Simulation summary

C4H20MnN2O10S2 (space group P-1)
functional: r2SCAN+U+rVV10
computed smallest valence-to-conduction band separation at the same k-point: 4.81 eV

SrSnSiS4 (space group P21/m)
functional: HSE06
computed smallest valence-to-conduction band separation at the same k-point: 3.01 eV
computed band gap with SOC: 2.72 eV
computed spin-orbit-corrected direct band-gap energy: 2.97 eV

LiBa2AgP2 (space group P-6m2)
functional: HSE06
computed smallest valence-to-conduction band separation at the same k-point: 1.39 eV
computed band gap with SOC: 1.12 eV

grossite (Al4CaO7)
functional: HSE06
computed smallest valence-to-conduction band separation at the same k-point: 5.83 eV
computed band gap with SOC: 5.83 eV

Ce2TeS2 (space group P-3m1)
functional: HSE06
computed smallest valence-to-conduction band separation at the same k-point: 2.66 eV

C15H7BBr4F2N2 (space group C2/c)
functional: HSE06
computed smallest valence-to-conduction band separation at the same k-point: 2.22 eV
computed band gap with SOC: 2.22 eV

MnCs2P4O12 (space group P21/c)
functional: HSE06
computed smallest valence-to-conduction band separation at the same k-point: 5.71 eV

RbN2H6I (space group C2/c)
functional: HSE06
computed smallest valence-to-conduction band separation at the same k-point: 4.77 eV
computed band gap with SOC: 4.52 eV
computed spin-orbit-corrected direct band-gap energy: 4.52 eV

CuMnO3 (space group P-1)
functional: HSE06
computed smallest valence-to-conduction band separation at the same k-point: 2.47 eV

ordered Mg0.5Cd0.5Se0.5S0.5 (space group R3m)
functional: GW (G0W0@r2SCAN)
computed smallest valence-to-conduction band separation at the same k-point: 2.88 eV
Z_VBM: 0.78
spectral weight of the quasiparticle peak at the CBM: 0.81
computed band gap with SOC: 2.77 eV
computed spin-orbit-corrected direct band-gap energy: 2.77 eV

thallium silver zinc bromide Tl2AgZnBr5 (space group Cmc21)
functional: r2SCAN+rVV10
computed smallest valence-to-conduction band separation at the same k-point: 2.65 eV
computed band gap with SOC: 2.35 eV

thallium manganese bromide Tl2Mn3Br8 (space group C2/m)
functional: HSE06
computed smallest valence-to-conduction band separation at the same k-point: 4.38 eV
computed band gap with SOC: 4.05 eV

LiNdTi2O6 (space group Pmc21)
functional: HSE06
remark: 4f levels left out
computed smallest valence-to-conduction band separation at the same k-point: 4.81 eV

WTbSrKO6 (space group F-43m)
functional: HSE06
remark: 4f levels left out
computed smallest valence-to-conduction band separation at the same k-point: 3.99 eV
computed band gap with SOC: 3.85 eV
computed spin-orbit-corrected direct band-gap energy: 3.85 eV

thallium calcium protactinium sulfide Tl2CaPaS4 (space group P2/m)
functional: HSE06
computed smallest valence-to-conduction band separation at the same k-point: 0.96 eV

NiTlIO6 (space group P312)
functional: HSE06
computed smallest valence-to-conduction band separation at the same k-point: 0.87 eV

CuMgF6 (space group R-3)
functional: r²SCAN
computed smallest valence-to-conduction band separation at the same k-point: 0.47 eV

YAcW2N6 (space group C2/c)
functional: HSE06
computed smallest valence-to-conduction band separation at the same k-point: 3.50 eV
computed band gap with SOC: 3.31 eV
computed spin-orbit-corrected direct band-gap energy: 3.47 eV

barium tin oxide Ba3Sn2O7 (space group Cmmm)
functional: HSE06
computed smallest valence-to-conduction band separation at the same k-point: 3.66 eV
computed band gap with SOC: 3.52 eV
computed spin-orbit-corrected direct band-gap energy: 3.65 eV

C12H9ClN2O4S (space group Cc)
functional: HSE06
computed smallest valence-to-conduction band separation at the same k-point: 3.10 eV
computed band gap with SOC: 3.06 eV

potassium aluminum antimonide K3AlSb2 (space group Ibam)
functional: HSE06
computed smallest valence-to-conduction band separation at the same k-point: 1.60 eV
computed band gap with SOC: 1.54 eV
computed spin-orbit-corrected direct band-gap energy: 1.54 eV

potassium lithium technetium chloride KLiTcCl6 (space group P-31c)
functional: HSE06
computed smallest valence-to-conduction band separation at the same k-point: 3.33 eV

Rb2CdBr4 (space group P21/m)
functional: HSE06
computed smallest valence-to-conduction band separation at the same k-point: 4.36 eV
computed band gap with SOC: 4.29 eV

strontium titanium vanadium oxide Sr3Ti2VO8 (space group P-3m1)
functional: HSE06
computed smallest valence-to-conduction band separation at the same k-point: 2.56 eV